Calculated properties

C12H18Cd2Cl4N6Te2 (space group P-1) was studied in MS2 (remark: doubtful: it includes the strain energy of another functional's geometry), where its formation energy equals -0.2 eV per atom. manganese(II) oxide (space group R-3m) (biaxially strained by -1.2% in the (0001) plane) was studied in MACE-MPA-0 (machine-learned potential), where its highest zone-centre vibration of the computed cell equals 455.5 cm⁻¹. intermetallic Sr2AgHgBi2 (space group P3m1) (biaxially strained by -1.5% in the (0001) plane) was studied in r2SCAN meta-GGA, where its volume equals 31 Å³ per atom. Within r2SCAN meta-GGA, Bi2WO6 (space group C2/m) (-3% biaxial strain in the (100) plane, other dimensions held) is found to have an energy relative to the unstrained cell of 31.15 meV/atom and a mean in-plane stress, positive in tension of -12.33 GPa. intermetallic Co2Ag3Al3 (space group P4/mmm) (at 2.5 gigapascals) was studied in PBEsol+SOC, where its magnetic moment equals 0.1 μB per atom. Within DFT (PBEsol), strontium manganese fluoride (SrMnF6) (space group P312) is found to have a shear modulus (Hill average) of 12.92 GPa, a Young's modulus (Hill average) of 34.74 GPa, an elastic constant C11 of 44.33 GPa, an elastic constant C12 of 25.80 GPa, an elastic constant C13 of 34.18 GPa and an elastic constant C33 of 76.81 GPa. tin mercury zinc sulfide (SnHgZn2S4) (space group I-42m) (biaxially strained by -3% in the (001) plane) was studied in HSE06 hybrid DFT, where its strain normal to the (001) plane equals 3.627 %. Within GW (G0W0 from HSE06), RhLiSi2O6 (space group R3) is found to have a calculated band gap of 5.6 eV. Al2CuIr2MnZr2 (space group Fmm2) (biaxially strained by +0.75% in the (100) plane) was studied in r2SCAN meta-GGA, where its calculated band gap equals 0.0 eV. Within DFT-LDA, intermetallic MnRhNiGa (space group Pmmm) is found to have a bulk modulus of 213 GPa. Within DFT (PBEsol), La2NiGaO6 (space group C2/m) (spins ferromagnetic) is found to have an elastic Debye temperature of 379.1 K. Within MS1, ordered HfSn0.5Si0.5O4 (space group P2/m) is found to have an electron effective mass of 0.47 electron masses. Within HSE06 hybrid DFT, AuHg2GaTe4 (space group I-4) is found to have a volume of 33 Å³ per atom. VAg2LiS3Se (space group Cm) was studied in r2SCAN meta-GGA, where its calculated band gap equals 0.8 eV. intermetallic PtNi2In (space group I-4m2) was studied in r2SCAN meta-GGA, where its density of states within about 0.2 eV of the Fermi level equals 1.247 states/eV per atom and its mean Fermi velocity equals 2.421 10⁵ m/s. Within HSE06 hybrid DFT, intermetallic La3RuPb (space group Pm-3m) (keeping the La3RuSn lattice) is found to have a calculated band gap of 0.0 eV. Within DFT (PBEsol), strontium platinum boride (SrPt3B) (space group P4mm) (keeping the CaPt3B lattice) is found to have an elastic constant C33 of 281.8 GPa, an elastic constant C44 of 39.29 GPa, a Poisson's ratio (Hill average) of 0.375, a longitudinal speed of sound in a polycrystal of 4.390 km/s, a transverse speed of sound in a polycrystal of 1.964 km/s and an elastic Debye temperature of 265.1 K. Within PET-MAD-S 1.6 (machine-learned potential), Sn5C3Ge2 (space group P3m1) is found to have a volume of 20 Å³ per atom. Within MS1, In2Ge3S3Te3 (space group R3m) (remark: doubtful: it includes the strain energy of another functional's geometry) is found to have a formation energy of -0.2 eV per atom. Zr4N5 (space group C2/m) was studied in DFT (PBEsol), where its density of states within about 0.2 eV of the Fermi level equals 0.198 states/eV per atom. intermetallic TiRu3 (space group I4/mmm) was studied in DFT-LDA, where its volume equals 14 Å³ per atom. Within DFT (PBEsol), NaCN (space group R3m) is found to have a volume of 15 Å³ per atom. CaNiF6 (space group R-3) (+3.6% biaxial strain in the (11-20) plane, other dimensions held) was studied in DFT (PBEsol), where its median energy of the optical transitions equals 4.800 eV, its energy relative to the unstrained cell equals 4.498 meV/atom and its mean in-plane stress, positive in tension equals 2.221 GPa. Within r²SCAN+D4+SOC, intermetallic Sr4AuZn3 (space group Pmm2) (biaxially strained by -1% in the (001) plane) is found to have a density of states within about 0.2 eV of the Fermi level of 0.721 states/eV per atom. K2CrSe2 (space group Ibam) was studied in r2SCAN meta-GGA (remark: not the ground state), where its volume equals 30 Å³ per atom. Within r²SCAN0, scandium nickel oxide (ScNiO3) (space group Pnma) (FM state) is found to have a magnetic moment of 0.2 μB per atom. Within PET-OMat-S (machine-learned potential), PtPdSb4 (space group P4/mmm) (remark: without LO-TO splitting) is found to have a highest zone-center phonon of 152 cm⁻¹. Within DFT (PBEsol), calcium niobium boride (CaNbB4) (space group P6/mmm) is found to have a lowest optical phonon at the zone centre (negative if imaginary) of 209.8 cm⁻¹. Within DFT (PBEsol), orthorhombic zinc germanium nitride (uniaxially strained by +2.25% along [100]) is found to have an electron effective mass of 0.17 electron masses. BiCaSe2F (space group P4/nmm) was studied in HSE06 hybrid DFT, where its volume equals 24 Å³ per atom. NbK3O2SeS (space group Cm) was studied in LAK, where its calculated band gap equals 3.3 eV. Within r2SCAN meta-GGA, Pt3AuSn8 (space group R-3) (at 4.5 GPa) is found to have a change in volume of -4.322 %.